Computed values

At the DFT (r2SCAN) level, the (110) surface of Ba2AuP (Fm-3m) (11.0 Å film) shows a γ_surf of 0.55 J/m^2.
According to SevenNet-0 (machine-learned potential), the (11-20) surface of rhodium nickel telluride RhNi2Te6 (P-31m, No. 162) (10.1 Å film) has a γ_surf of 0.28 J/m^2.
According to PET-OMat-S (machine-learned potential), the (010) surface of Co-In compound CoIn2 (Fddd, No. 70) (9.4 Å film) has a γ_surf of 0.74 J/m^2.
At the DFT (r2SCAN) level, the (100) surface of In4SnTe5 (I4/mmm) (4.4 Å film) shows a γ_surf of 0.16 J/m^2.
At the hybrid DFT (HSE06) level, the (100) surface of cesium thallium niobium telluride CsTl2NbTe4 (I-42m, No. 121) (16.4 Å film) shows a γ_surf of 0.12 J/m^2.
At the DFT (r2SCAN) level, the (001) surface of Bi2 S1 Se2 (Pnma, No. 62) (11.2 Å film) shows a γ_surf of 0.24 J/m^2.
At the EAM (force field) level, the (11-20) surface of Co-Al compound CoAl (P3m1, No. 156) (6.7 Å film) shows a γ_surf of 2.48 J/m^2.
At the MACE-MPA-0 (machine-learned potential) level, the (110) surface of Ti-V-Rh-Ga compound TiVRhGa (F-43m, No. 216) (8.6 Å film) shows a γ_surf of 1.83 J/m^2.
According to DFT (PBEsol), the (110) surface of Ti-Nb-Pd compound Ti2NbPd (P4/mmm, No. 123) (6.7 Å film) has a γ_surf of 2.20 J/m^2.
At the hybrid DFT (HSE06) level, the (010) surface of Pd-Cu compound PdCu4 (C2/m, No. 12) (7.3 Å film) (remark: doubtful: it includes the strain energy of another functional's geometry) shows a γ_surf of 1.38 J/m^2.
At the HISS level, the (110) surface of Nb-Rh-Zn compound Nb2Rh3Zn (P4/mmm, No. 123) (6.1 Å film) (remark: doubtful: it includes the strain energy of another functional's geometry) shows a γ_surf of 2.34 J/m^2.
According to DFT (PBEsol), the (101) surface of strontium aluminum oxide Sr3Al2O6 (I4/mmm, No. 139) (7.4 Å film) has a γ_surf of 0.99 J/m^2.
According to PET-MAD-S 1.6 (machine-learned potential), the (010) surface of SrYAgSTe2 (Cmcm) (14.3 Å film) has a γ_surf of 0.61 J/m^2.
According to DFT (r2SCAN), the (110) surface of indium aluminum phosphide InAlP2 (I-42d, No. 122) (8.0 Å film) has a γ_surf of 0.87 J/m^2.
According to MEAM (force field), the (010) surface of Pt-Ni compound Pt5Ni (Cmmm, No. 65) (17.4 Å film) has a γ_surf of 2.13 J/m^2.
According to DFT (LDA), the (010) surface of Sc6As5Se (C2/m) (11.5 Å film) (remark: doubtful: it includes the strain energy of another functional's geometry) has a γ_surf of 1.76 J/m^2.
According to GAM, the (100) surface of nickel antimonide Ni8Sb (I4/mmm, No. 139) (11.3 Å film) (remark: doubtful: it includes the strain energy of another functional's geometry) has a γ_surf of 2.26 J/m^2.
At the MACE-MPA-0 (machine-learned potential) level, the (110) surface of Ti-Pd compound TiPd (P4/mmm, No. 123) (9.9 Å film) shows a γ_surf of 1.73 J/m^2.
At the vdW-DF-cx level, the (010) surface of Cu2 S2 Se1 Si1 (Imm2, No. 44) (11.0 Å film) (remark: doubtful: it includes the strain energy of another functional's geometry) shows a γ_surf of 0.57 J/m^2.
At the DFT (PBEsol) level, the (11-20) surface of In4GaAs5 (R3m) (8.5 Å film) shows a γ_surf of 0.53 J/m^2.
At the EAM (force field) level, the (11-20) surface of Ag-Cu-Al compound Ag2CuAl2 (R3m, No. 160) (4.3 Å film) shows a γ_surf of 1.24 J/m^2.
According to HISS+SOC, the (110) surface of RuSbAs (P21/c) (12.4 Å film) (remark: doubtful: it includes the strain energy of another functional's geometry) has a γ_surf of 1.73 J/m^2.
According to SCAN+rVV10, the (0001) surface of ScAl2Si2 (P-3m1) (12.3 Å film) (remark: doubtful: it includes the strain energy of another functional's geometry) has a γ_surf of 1.10 J/m^2.
According to hybrid DFT (HSE06), the (101) surface of Sr8Ag (I4/mmm) (8.4 Å film) (remark: doubtful: it includes the strain energy of another functional's geometry) has a γ_surf of 0.30 J/m^2.
According to DFT (LDA), the (110) surface of hafnium titanium carbide HfTi4C5 (I4/m, No. 87) (9.8 Å film) (remark: doubtful: it includes the strain energy of another functional's geometry) has a γ_surf of 2.95 J/m^2.
At the OFR2 level, the (11-20) surface of Ni-Ag-Bi compound NiAgBi2 (P-3m1, No. 164) (12.9 Å film) (remark: doubtful: it includes the strain energy of another functional's geometry) shows a γ_surf of 0.74 J/m^2.
According to DFT (PBEsol), the (11-20) surface of thallium manganese tin chloride Tl2MnSnCl6 (R-3, No. 148) (14.8 Å film) (remark: not the ground state) has a γ_surf of 0.12 J/m^2.
At the EAM (force field) level, the (010) surface of Ni-Cu compound NiCu5 (Amm2, No. 38) (6.3 Å film) shows a γ_surf of 2.30 J/m^2.
According to DFT (PBEsol), the (010) surface of Cr-Mn-Rh compound Cr5MnRh6 (Cmmm, No. 65) (11.3 Å film) (remark: not the ground state; doubtful) has a γ_surf of 3.14 J/m^2.
According to PET-OMat-S (machine-learned potential), the (100) surface of Nb-Ni compound Nb8Ni (I4/mmm, No. 139) (19.1 Å film) has a γ_surf of 2.46 J/m^2.
At the r2SCAN+rVV10 level, the (100) surface of Na2TlPS4 (I-42m) (10.6 Å film) shows a γ_surf of 0.40 J/m^2.
According to DFT (r2SCAN), the (11-20) surface of K-Mg-Cd-Sn compound K4MgCdSn2 (P-6m2, No. 187) (7.8 Å film) has a γ_surf of 0.35 J/m^2.